Crystal, Case, Theory, Average bond length for the stretching mode [Å]
hydroxyl-terminated α-Al2O3(0001) (15.3 μ-OH/nm²), "band of the O-H stretch of OH bonded to two Al (the higher in wavenumber of 2 such; 3 modes per cell) at the reacting site before the step O-H* + SiPh(OMe)3 → O-SiPh(OMe)2* + MeOH, cell area 1.4 nm²", PBEsol, 0.968